First-principles data

Calculations on rhombohedral ZnMgO₂ (No. 166) (+2% (0001) biaxial strain, out-of-plane dimension fixed) with DFT (PBE) (remark: doubtful) yield a hole mass (harmonic mean over directions) of 1.152 m_e.

Calculations on monoclinic InSc₅N₆ (No. 12) with DFT (PBE) yield a hole mass (harmonic mean over directions) of 0.512 m_e.

Calculations on monoclinic SnGeSe₂ (No. 11) with DFT (LDA) yield a hole mass (harmonic mean over directions) of 0.241 m_e.

With DFT (r2SCAN), we obtain for rhombohedral NaH₆TeO₆F (No. 146) (-2.4% [0001] uniaxial strain) (remark: doubtful) a hole mass (harmonic mean over directions) of 5.715 m_e.